Calculated properties

At the RPBE on r2SCAN+rVV10 geometries level, the TiB₂(0001)/w-Ga₀.₆₇Sc₀.₃₃N(0001)/TiB₂(0001) junction in short circuit with Ti termination of both electrodes (t = 8 cation planes, ordered alloy with the scarcer cation in zigzag chains, TiB₂ (AlB₂ structure) with in-plane lattice set to the film's, uniformly polarized) (remark: the same calculation in r2SCAN+rVV10 missed its lab check; the electrode is strained by up to 5.3%; an interface reacted; rough, as the potential in the film isn't linear; includes any change in the interface's bonding) shows a change in electron barrier height on polarisation reversal (pointing away from the electrode minus towards it) of -0.34 eV.
According to LDA on r2SCAN+rVV10 geometries, an MFM capacitor at V = 0 (film: Pca21 ZrO₂ (001), both electrodes: TiN (111) with Ti termination) (8 cation planes thick, rock-salt TiN strained to fit the film, abrupt single-domain model, polarization counted from cubic fluorite, with 1/2 N added for each outermost cation at its top interface, at the top electrode) (remark: the same calculation in r2SCAN+rVV10 missed its lab check; a band edge is near the Fermi level in r2SCAN+rVV10, so carriers may spill into the film; electrons in the film probably pin an interface's barrier; includes any change in the interface's bonding) has a change in electron barrier height on polarisation reversal (pointing away from the electrode minus towards it) of 0.38 eV.